First-principles data

## AuSn, (10-10) thin film, about 8 Å thick, with Cu for the outermost Sn
PBE results
density of states N(E) averaged over approximately EF ± 0.2 eV: 0.298 states/eV per atom